Calculated properties

CsClF$_6$ [R$\bar{3}$] / r2SCAN meta-GGA / energy of formation -1.30 eV per atom
La$_2$S$_2$Te [I4/mmm] / DFT (PBEsol) / energy of formation -1.83 eV per atom
Sn$_5$Ge$_{10}$C [P3m1] / SG4 / energy of formation 0.29 eV per atom
ordered ZrS$_{1.5}$Se$_{0.25}$Te$_{0.25}$ [P3m1] / rev-vdW-DF2 / energy of formation -1.56 eV per atom